Ag2HgSnS2Se2 (space group C2), Br substituting for S, 1 in 8 by DFT (LDA) (remark: doubtful: it includes the strain energy of another functional's geometry) -> substitution energy E_sub 0.07 eV
zinc-blende InAs, Si-for-As substitution (Si_As), 1 in every 16 substituted by DFT-HSE06 (remark: doubtful) -> net spin magnetisation per cell 3 Bohr magnetons
Cs2BiF6 (space group P-3m1) by PET-MAD-S 1.6 (machine-learned potential) -> G_VRH 12.51 GPa, polycrystalline Young's modulus (Hill) 31.64 GPa, stiffness matrix element C11 39.55 GPa, stiffness matrix element C12 15.37 GPa, stiffness matrix element C13 15.24 GPa, stiffness matrix element C33 31.65 GPa
Ti5MoC6 (space group C2/m), (010) slab, 9.1 Å slab by DFT-r2SCAN -> density of states N(E) averaged over approximately EF ± 0.2 eV 0.414 states/eV per atom
W2P3 (space group C2/m), (001) slab, 7.6 Å slab by vdW-DF -> density of states N(E) averaged over approximately EF ± 0.2 eV 0.615 states/eV per atom
ScTiTaO6 (space group P42nm), (100) surface, 7.1 Å film by LDA+U -> calculated energy gap 2.88 eV
CoSeS (space group P3m1), two-dimensional crystal, N = 2 layers by DFT (LDA) (remark: doubtful) -> E_vac − EF 5.43 eV
BaAg2SiSe2Te2 (space group C2), (100) slab, 11.0 Å slab by DFT-HSE06 (remark: doubtful: the cells may differ in a second way, such as a distortion that only some of them made, so their differences needn't come from the stated change) -> calculated energy gap 2.03 eV
Ba2PtCuSb2 (space group P-6m2), Ge-for-Sb substitution (Ge_Sb) (next to 3 Pt), 1 in every 8 substituted by DFT-PBEsol -> density of states N(E) averaged over approximately EF ± 0.4 eV 0.387 states/eV per atom
CeZn2Al2 (space group I4/mmm), Ag-for-Zn substitution (Ag_Zn), 1 in every 10 substituted by DFT-r2SCAN -> largest local spin magnetic moment μ_spin 0.624 Bohr magnetons
Na2UO4 (space group Pbam) by DFT-HSE06 -> calculated minimum vertical band gap 3.934 eV
Hf3Co2Ge3 (space group Cmcm) by DFT-HSE06 -> density of states N(E) averaged over approximately EF ± 0.4 eV 0.401 states/eV per atom
TaFeB4 (space group P6/mmm) by PBEsol+DMFT -> maximum dynamically screened moment of a d shell in the paramagnetic state 0.310 Bohr magnetons, largest instantaneous d-shell magnetic moment 1.664 Bohr magnetons, quasiparticle mass enhancement 1/Z 1.307
SnSb2Te4 (space group R-3m), Au-for-Sn substitution (Au_Sn), 1 in every 4 substituted by DFT-HSE06 (remark: doubtful: it includes the strain energy of another functional's geometry) -> substitution energy E_sub 1.07 eV
Pd2Au3In8 (space group Cmmm) by PET-OMat-S (machine-learned potential) -> lowest q = 0 optical phonon frequency ν_opt (minus sign if imaginary) 22.42 cm^-1
Co4CN (space group Fdd2) by PET-OMat-S (machine-learned potential) -> G_VRH 102.1 GPa, polycrystalline Young's modulus (Hill) 268.8 GPa, largest normal-mode wavenumber at the simulation cell's Brillouin-zone center 722.9 cm^-1, excess enthalpy over a mechanical mixture of Pnnm Co2N and Pnnm Co2C -8.403 meV atom⁻¹, νH 0.317, polycrystalline P-wave velocity 6.931 km/s
Cd3Tl2Sb3 (space group P-1), Se-for-Sb substitution (Se_Sb) (next to 3 Cd and 1 Sb), 1 in every 12 substituted by DFT-r2SCAN -> calculated gap between the highest occupied and lowest unoccupied levels 0.000 eV
Hf5Si3 (space group P-31m), Ba substituting for Hf (15-fold site), 1 in 30 by SevenNet-0 (machine-learned potential) -> substitution energy E_sub 3.35 eV
LiNi2Si (space group Fm-3m), (110) slab, 5.8 Å slab by optB88-vdW -> E_vac − EF 3.93 eV
IrPtSi (space group F-43m) by DFT-PBEsol -> E_form -0.68 eV per atom
Hg3STe2 (space group I-4m2), (100) surface, 4.5 Å film by DFT-PBEsol -> electron affinity 4.17 eV
Mg4La5Al (space group P4/mmm), neutral Al on the Mg site (Al_Mg) (14-fold site), periodic cell with 40 atoms by DFT-PBEsol -> density of states N(E) averaged over approximately EF ± 0.4 eV 0.942 states/eV per atom
Rh6CoPt2, (100) slab, film thickness ~11 Å, plane indexed on the ordered lattice, Cu replacing the outermost Rh atoms by DFT-r2SCAN -> density of states N(E) averaged over approximately EF ± 0.2 eV 1.244 states/eV per atom, spin polarisation near the Fermi level -4.22 %, largest local spin magnetic moment μ_spin 2.283 Bohr magnetons
LaRu2SiAs (space group I4mm) by PET-OMAD-S (machine-learned potential) -> G_VRH 71.85 GPa, polycrystalline Young's modulus (Hill) 181.9 GPa, stiffness matrix element C11 236.8 GPa, stiffness matrix element C12 125.4 GPa, stiffness matrix element C13 76.24 GPa, stiffness matrix element C33 171.0 GPa
TiSiC2 (space group R3m) by DFT-PBEsol -> E_form -0.13 eV per atom
TaNi14Ga (space group P4/mmm), Fe-for-Ni substitution (Fe_Ni) (site 1 of 5), 1 in every 28 substituted by DFT-r2SCAN -> substitution energy E_sub -0.72 eV
L12 MnPd3 (space group Pm-3m) by HISS -> magnetic moment 1.30 μB per atom
Ru3Pt4NiAl4 (space group Cm), Cu-for-Pt substitution (Cu_Pt) (next to 3 Al and 5 Ru), 1 in every 12 substituted by DFT-HSE06 -> density of states N(E) averaged over approximately EF ± 0.4 eV 0.469 states/eV per atom
VSiC2 (space group P3m1), neutral C vacancy defect (Va_C) (site 4 of 6), periodic cell with 48 atoms by DFT-r2SCAN -> density of states N(E) averaged over approximately EF ± 0.4 eV 0.391 states/eV per atom
LaFeSi3 (space group I4mm) by SCAN -> density of states N(E) averaged over approximately EF ± 0.4 eV 0.448 states/eV per atom
ZrAuIn (space group F-43m), Cd-for-In substitution (Cd_In), 1 in every 8 substituted by DFT (LDA) (remark: doubtful) -> calculated widest gap in the density of states around EF 0.354 eV
AuTlSb (space group Pna2_1) by r2SCAN+SOC -> density of states N(E) averaged over approximately EF ± 0.4 eV 0.278 states/eV per atom